| crystal | space group | measured | functional | remark | ΔEf [eV atom⁻¹] |
|---|---|---|---|---|---|
| monoclinic Fe4CoMn | Pm, No. 6 | - | LDA | doubtful: it includes the strain energy of another functional's geometry | 0.1 |
| tetragonal YNbO4 | P-4m2, No. 115 | - | PBE | - | -3.0 |
| K3YNi2O6 | Pnnm | - | PBE+U | - | -1.8 |
| rhombohedral YAlSe3 | R-3c, No. 167 | - | PBEsol | - | -1.2 |
| trigonal Pb3Hg2ZnTe6 | P3m1, No. 156 | - | PBE | - | -0.2 |
| cubic W6AlSi | Pm-3, No. 200 | - | SevenNet-l3i5 (machine-learned potential) | - | 0.0 |
| CrMoN2 | P-3m1 | - | PBEsol | - | -0.6 |
| cubic HfSc3N4 | Pm-3m, No. 221 | - | MACE-MPA-0 (machine-learned potential) | - | -2.0 |
| rhombohedral Sn2SSe | R-3m, No. 166 | - | r2SCAN | - | -0.4 |
| orthorhombic MoCr2Si6 | C222, No. 21 | - | PBE | - | -0.4 |
| rhombohedral BaTiO3 | - | BaTiO3 (tetragonal, P4mm): formation enthalpy -1641 kJ/mol | LDA | - | -3.5 |
| monoclinic Be3ZnO3S | Pm, No. 6 | - | PBE | doubtful: it includes the strain energy of another functional's geometry | -1.8 |